Simulation summary

m-phase HfO2(010) film between TiN(001) contacts, O atom (bonded to 2 Hf at 1.97 to 2.01 Å with an angle of 140°; 4.3 Å into the monoclinic HfO2(010) from the electrode's outer plane) in a stack
functional: LAK ΔSCF on r²SCAN geometries
remark: atoms' shifts narrowly missed their lab check; one small model of the interface; the stack has a lower, rebuilt form; the oxide's binding energies are probably too high
Fermi-level-referenced O 1s binding energy (calibrated with one measured line): 531.01 eV

bixbyite-phase Y2O3(111) after hydroxylation, with 3.1 OH/nm² in bridging positions, surface O atom (bonded to Y, and to Mo of the adsorbate; 1.0 Å above the adsorbate-free surface's top heavy atom) beside the adsorbed product of the step O-H* + MoO2Cl2 → O-MoO2Cl* + HCl, surface coverage 0.52 nm⁻²
functional: PBEsol ΔSCF on r²SCAN+rVV10 geometries
remark: its lab check passed, but had no case like this; the product may have lower forms; less sure, as electrons probably drifted into a level that the hole pulls down
O 1s XPS peak position on a binding-energy scale zeroed at the adsorbate-free surface's vacuum level and calibrated with one measured line: 535.80 eV
O 1s binding energy shift relative to the substrate peak: 2.66 eV

bare W(110), O atom (in C5MoO5; bonded to C, and to W of the surface; one of 2 alike) of reacted Mo(CO)6 (split into C5MoO5 (on W) and CO (on W)), coverage 0.88 per nm²
functional: RPBE ΔSCF on r²SCAN+rVV10 geometries
remark: its lab check passed, but had no case like this; other products may be lower
O 1s XPS peak position on a Fermi-referenced binding-energy scale calibrated with one measured line: 530.66 eV

a-Al2O3 (7.2 F/nm²), surface O atom (bonded to Al, and to Ti of the adsorbate; 0.4 Å above the adsorbate-free surface's top heavy atom) beside intact adsorbed TiCl4, surface coverage 0.90 nm⁻²
functional: HSE06 ΔSCF on r²SCAN+rVV10 geometries
remark: its lab check passed, but had no case like this; one small patch, and a learned potential made the glass; the surface is metastable, as it has a lower form; partly dissociated, with a bond stretched by over 18%; a bond of the surface opens
O 1s XPS peak position on a binding-energy scale zeroed at the adsorbate-free surface's vacuum level and calibrated with one measured line: 537.28 eV
O 1s binding energy shift relative to the substrate peak: -0.44 eV

clean TiN(100), O atom (in OH; bonded to H, and to Ti of the surface; donating an H bond to O; one of 2 alike) of reacted H2O2 (split into 2 × OH (on Ti)), surface coverage 0.86 nm⁻²
functional: r²SCAN ΔSCF on r²SCAN+rVV10 geometries
remark: its lab check passed, but had no case like this; other products may be lower
O 1s XPS peak position on a Fermi-referenced binding-energy scale calibrated with one measured line: 530.60 eV

hydroxylated m-HfO2(-111) slab with 2.3 singly coordinated and 2.3 bridge-bonded OH groups per nm² of surface, surface O atom (bonded to 2 Hf, and to Hf of the adsorbate; 0.7 Å below the adsorbate-free surface's top heavy atom) beside the adsorbed product of the step (O)2Hf(C5H5)(NMe2)* + H2O → (O)2Hf(C5H5)(OH)* + HNMe2 (earlier: HfCp(NMe2)3 binds at O-H and loses NMe2 as HNMe2, then the grafted group loses NMe2 as HNMe2 to another O-H), surface coverage 0.76 nm⁻²
functional: r²SCAN ΔSCF on r²SCAN+rVV10 geometries
remark: its lab check passed, but had no case like this; the product may have lower forms
O 1s XPS peak position on a binding-energy scale zeroed at the adsorbate-free surface's vacuum level and calibrated with one measured line: 535.11 eV
O 1s binding energy shift relative to the substrate peak: -0.10 eV
initial-state contribution to the O 1s core-level shift relative to the substrate peak: -0.18 eV
final-state relaxation term in BE(O 1s) − BE(substrate O 1s): 0.08 eV

α-cristobalite SiO2(101) with 4.9 Q³ silanols/nm², surface O atom (bonded to Si, and to Si of the adsorbate; level with the adsorbate-free surface's top heavy atom) beside the adsorbed product of the step O-SiMe2(NMe2)* + N2H4 → O-SiMe2(NHNH2)* + HNMe2 (earlier: SiMe2(NMe2)2 binds at O-H and loses NMe2 as HNMe2), surface coverage 0.61 nm⁻²
functional: r²SCAN ΔSCF on r²SCAN+rVV10 geometries
remark: its lab check passed, but had no case like this; the product may have lower forms
O 1s XPS peak position on a binding-energy scale zeroed at the adsorbate-free surface's vacuum level and calibrated with one measured line: 537.55 eV
O 1s binding energy shift relative to the substrate peak: -0.43 eV
initial-state contribution to the O 1s core-level shift relative to the substrate peak: -0.37 eV
final-state relaxation term in BE(O 1s) − BE(substrate O 1s): -0.06 eV

gaseous thionyl chloride (SOCl2), O atom (bonded to S), single molecule in vacuum
functional: PBEsol ΔSCF on r²SCAN+rVV10 geometries
O 1s BE (vs. E_vac, one-point calibration to experiment): 539.20 eV
O 1s binding energy shift relative to O bonded to 2 H in gas-phase H2O: -0.70 eV

Ir(111), with a quarter layer of O in fcc hollows (2×2), O atom (bonded to C, and to Ir of the surface) of intact adsorbed Mo(CO)6, coverage 0.98 per nm²
functional: RPBE ΔSCF on r²SCAN+rVV10 geometries
remark: its lab check passed, but had no case like this; partly dissociated, with a bond stretched by over 18%; at best metastable, as a reacted form is lower; a bond of the surface opens
O 1s XPS peak position on a Fermi-referenced binding-energy scale calibrated with one measured line: 531.68 eV

HfO2 on GaAs(110), mean line of the regular O atoms inside the amorphous HfO2 in a stack
functional: HSE06 ΔSCF
remark: one small model of the interface
binding energy E_b of oxygen 1s electrons from the top of the GaAs valence band, anchored to one experimental line: 530.73 eV

hydroxyl-terminated wurtzite ZnO(0001) with bridging OH at a surface density of 5.6 nm⁻², surface O atom (bonded to 2 Zn, and to Al of the adsorbate; 0.2 Å above the adsorbate-free surface's top heavy atom) beside the adsorbed product of the step O-H* + AlCl3 → O-AlCl2* + HCl, surface coverage 0.92 nm⁻²
functional: HSE06 ΔSCF on r²SCAN+rVV10 geometries
remark: its lab check passed, but had no case like this; the slab has an unscreened polarization field; the slab's own field lowers the top's lines by roughly 0.2 eV against the substrate's; the product may have lower forms
O 1s XPS peak position on a binding-energy scale zeroed at the adsorbate-free surface's vacuum level and calibrated with one measured line: 532.64 eV
O 1s binding energy shift relative to the substrate peak: -0.48 eV

β-Si3N4(0001) surface with 6.0 NH2 and 6.0 NH groups per nm², O atom (in C2H4O; bonded to C, and to Si of the surface; accepting an H bond from N) of reacted MeCHO (turned into C2H6NO (with NH2 from the slab, on Si)), surface coverage 0.67 nm⁻²
functional: HSE06 ΔSCF on r²SCAN+rVV10 geometries
remark: its lab check passed, but had no case like this; other products may be lower
O 1s XPS peak position on a binding-energy scale zeroed at the adsorbate-free surface's vacuum level and calibrated with one measured line: 535.31 eV

bare amorphous InGaZnO4, O atom (bonded to C, and to Zn of the surface) of intact adsorbed Mo(CO)6, coverage 0.86 per nm²
functional: r²SCAN ΔSCF on r²SCAN+rVV10 geometries
remark: its lab check passed, but had no case like this; one small patch, and a learned potential made the glass
O 1s XPS peak position on a binding-energy scale zeroed at the adsorbate-free surface's vacuum level and calibrated with one measured line: 539.71 eV
O 1s binding energy shift relative to the substrate peak: 3.68 eV
initial-state contribution to the O 1s core-level shift relative to the substrate peak: 3.08 eV
final-state relaxation term in BE(O 1s) − BE(substrate O 1s): 0.60 eV

bare monoclinic ZrO2(001), surface O atom (bonded to 2 Zr; 0.2 Å below the surface's top heavy atom; one of 8 alike)
functional: r²SCAN ΔSCF on r²SCAN+rVV10 geometries
remark: its lab check passed, but had no case like this; the surface is metastable, as it has a lower form
O 1s BE (vs. E_vac, one-point calibration to experiment): 534.88 eV
O 1s binding energy shift relative to the substrate peak: -0.79 eV
initial-state contribution to the O 1s core-level shift relative to the substrate peak: -0.79 eV
final-state relaxation term in BE(O 1s) − BE(substrate O 1s): 0.00 eV

pristine C54 TiSi2(001), O atom (bonded to C, and to Si and Ti of the surface) of intact adsorbed EtCOOH, surface coverage 0.64 nm⁻²
functional: r²SCAN ΔSCF on r²SCAN+rVV10 geometries
remark: its lab check passed, but had no case like this; the thin slab distorts; the surface is metastable, as it has a lower form; a bond of the surface opens
O 1s XPS peak position on a Fermi-referenced binding-energy scale calibrated with one measured line: 532.09 eV

amorphous HfO2 film between (110)-oriented tungsten electrodes, mean line of the regular O atoms 3 to 5.5 Å from the metal in the amorphous HfO2 in a stack
functional: r²SCAN ΔSCF
remark: one small model of the interface; the stack has a lower, rebuilt form; the oxide's binding energies are probably too high
Fermi-level-referenced O 1s binding energy (calibrated with one measured line): 530.76 eV

(OH + H)/Si(100)-(2×1) (one pair per dimer, all OH on one side of the row), O atom (bonded to 2 Si of the surface) of reacted N2O (split into N2 (with no bond to the surface) and O (on Si)), surface coverage 0.85 nm⁻²
functional: HSE06 ΔSCF on r²SCAN+rVV10 geometries
remark: other products may be lower
O 1s XPS peak position on a binding-energy scale zeroed at the adsorbate-free surface's vacuum level and calibrated with one measured line: 535.71 eV

bare CoSi2(111) slab whose topmost trilayer is Si–Co–Si, O atom (bonded to H and C, and to Si of the surface) of intact adsorbed MeOH, surface coverage 0.91 nm⁻²
functional: RPBE ΔSCF on r²SCAN+rVV10 geometries
remark: its lab check passed, but had no case like this
O 1s XPS peak position on a Fermi-referenced binding-energy scale calibrated with one measured line: 534.16 eV

bare Ru(0001), O atom (bonded to H and S) of intact adsorbed MeSO3H, coverage 0.99 per nm²
functional: PBEsol ΔSCF on r²SCAN+rVV10 geometries
remark: its lab check passed, but had no case like this; at best metastable, as a reacted form is lower
O 1s XPS peak position on a Fermi-referenced binding-energy scale calibrated with one measured line: 533.49 eV

Mo(110) with half a monolayer of O adsorbed at three-fold hollows in a (2×1) pattern, O atom (bonded to H and C, and to 2 Mo of the surface) of intact adsorbed hexafluoroacetylacetone (enol), surface coverage 0.89 nm⁻²
functional: r²SCAN ΔSCF on r²SCAN+rVV10 geometries
remark: its lab check passed, but had no case like this; at best metastable, as a reacted form is lower
O 1s XPS peak position on a Fermi-referenced binding-energy scale calibrated with one measured line: 533.74 eV

bare Al(111), O atom (bonded to O, and to Al of the surface; one of 2 alike) of intact adsorbed O3, coverage 0.91 per nm²
functional: r²SCAN ΔSCF on r²SCAN+rVV10 geometries
remark: its lab check passed, but had no case like this; at best metastable, as a reacted form is lower
O 1s XPS peak position on a Fermi-referenced binding-energy scale calibrated with one measured line: 530.79 eV

gaseous acetic acid (AcOH), O atom (bonded to C), single molecule in vacuum
functional: PBEsol ΔSCF on r²SCAN+rVV10 geometries
O 1s BE (vs. E_vac, one-point calibration to experiment): 538.26 eV
O 1s binding energy shift relative to O bonded to 2 H in gas-phase H2O: -1.64 eV